DFT-r2SCAN run on intermetallic Fe2CoPt5 (space group Pbam, #55) finished: E_f = -0.29 eV per atom
DFT-r2SCAN run on erbium aluminum silicide (Er2AlSi2) (space group Immm, #71) finished: plasma frequency ωp = 4.17 eV, Fermi-surface rms average of vF = 5.34 ×10⁵ m/s, interconnect figure of merit ρλ = 16.9 ×10⁻¹⁶ Ω m², ωp,min = 3.23 eV, plasma frequency along the direction where it is highest = 5.26 eV, figure of merit ρλ along the optimal transport axis = 11.3 ×10⁻¹⁶ Ω m²